First-principles data

We ran HSE06 on CoPt5Cu4 (P4/mmm) and found that its calculated band gap is 0.0 eV. We ran HSE06 on a (11-20) slab of cesium iron fluoride Cs2FeF6 (P-3m1) (12.2 Å film) and found that its calculated band gap is 2.0 eV. We ran HSE03 on a (11-20) film of hafnium zinc nitride Hf2ZnN (about 10 Å thick (on the ordered crystal's own axes)) and found that its calculated band gap is 0.0 eV. When the cesium bromide CsBr (P63/mmc) is calculated with r2SCAN, the calculated band gap is 4.6 eV. Experiment gives CsBr (Pm-3m) a band gap of 7.3 eV.